{"compound": "Ca3AlSb3", "space_group": "Cmce", "method": "r2SCAN+rVV10", "electron effective mass [electron masses]": 0.48}
{"compound": "Rb2AgNp3O12", "space_group": "R-3m, #166", "method": "DFT-r2SCAN", "electron effective mass [electron masses]": 32.00}
{"compound": "AgSc(SeO4)2", "space_group": "R-3", "method": "DFT-r2SCAN", "electron effective mass [electron masses]": 0.52}
{"compound": "Pr2ZnMnO6", "space_group": "C2/m, #12", "method": "r2SCAN+U", "electron effective mass [electron masses]": 1.20}